formula & symmetry & functional & result \\
\hline
Ag$_{6}$ZnIn & R$\bar{3}$ & DFT-r2SCAN & ε$_{1}$ at 633 nm -19; imaginary permittivity ε″ at 633 nm 13 \\
lanthanum hafnate pyrochlore & - & DFT-r2SCAN & elastic stiffness C11 292 GPa; elastic stiffness C12 117 GPa; elastic stiffness C44 99.9 GPa \\
Sr2RhAl2 & R-3m & DFT-r2SCAN & minimum rhodium–aluminum bond distance d$_{min}$ 2.53 Å; minimum strontium–aluminum bond distance d$_{min}$ 3.28 Å \\
langasite-type Ba$_{3}$Zn$_{3}$(TeO$_{6}$)(PO$_{4}$)$_{2}$ & - & DFT-r2SCAN & ΔE$_{f}$ -2.4 eV per atom \\
Ta$_{2}$Rh$_{3}$ & Fdd2 & DFT-r2SCAN & worst-axis resistivity scaling figure of merit ρ$_{0}$ × λ 31.3 ×10⁻¹⁶ Ω m² \\
MgBi$_{2}$ & C2/m & r²SCAN+rVV10 & electronic density of states N(E$_{F}$) with SO coupling 0.46 per eV per atom \\
Ba$_{2}$NiIr & R3m & r²SCAN+rVV10 & net magnetic moment μ 0.2 μB/atom \\
La2Pd4ZnP3 & P-4m2 & DFT-r2SCAN & reflectance at 450 nm 41 %; reflectance at 550 nm 42 %; reflectance at 633 nm 47 %; reflectance at 650 nm 47 % \\
FeB-type YbAg & - & DFT-r2SCAN & ε$_{1}$ at 633 nm -11; imaginary permittivity ε″ at 633 nm 11 \\
RbNa2LiH4 & Cmcm & DFT-r2SCAN & mean net atomic charge of Rb from Bader analysis 0.76 e; mean net atomic charge of Na from Bader analysis 0.83 e; mean net atomic charge of Li from Bader analysis 0.86 e; mean net atomic charge of H from Bader analysis -0.82 e \\
C$_{16}$H$_{16}$Au$_{2}$Cl$_{4}$CuN$_{10}$ & C2/m & r²SCAN+rVV10 & copper 3d occupation number per atom 9.2; normalized first moment of the occupied Cu 3d projected density of states about the VBM -1.99 eV; gold 5d occupation number per atom 9.0; normalized first moment of the occupied Au 5d projected density of states about the VBM -4.40 eV; carbon 2p occupation number per atom 2.7; normalized first moment of the occupied C 2p projected density of states about the VBM -4.49 eV \\
TaVPt$_{6}$ & P4/mmm & DFT-r2SCAN & net magnetic moment μ 0.3 μB/atom \\
TaFeAs & F$\bar{4}$3m & r²SCAN shifted to the HSE06 gap & static refractive index n(0) 4.05; high-frequency dielectric constant 16.4; real part of the complex refractive index at 589 nm 4.64; E$_{onset}$ (direct absorption, α = 1/μm) 2.59 eV; theoretical excess of the optical onset over the energy gap 0.91 eV; E$_{onset}$ (direct absorption, α = 10/μm) 3.02 eV \\
YPd$_{2}$Sb$_{2}$ & P4/nmm & DFT-r2SCAN & N(E$_{F}$) 0.56 per eV per atom \\
C$_{24}$H$_{30}$N$_{8}$O$_{6}$S$_{2}$ & P$\bar{1}$ & r²SCAN+rVV10 & electron effective mass for density of states calculations 7.0 m_0; effective conduction band density of states (300 K) 4.7e+20 cm^-3; CB1–CB2 separation 1.23 eV; effective mass of holes 21 m_0; m*$_{DOS}$,h 10 m_0; N$_{v}$ at 300 K 8.1e+20 cm^-3 \\
Nb$_{15}$MoO$_{40}$F & C2 & DFT-r2SCAN & elastic stiffness C44 49.3 GPa; elastic stiffness C55 71.8 GPa; elastic stiffness C66 41.8 GPa; elastic stiffness C15 -37.8 GPa; elastic stiffness C25 -10.7 GPa; elastic stiffness C35 27.1 GPa \\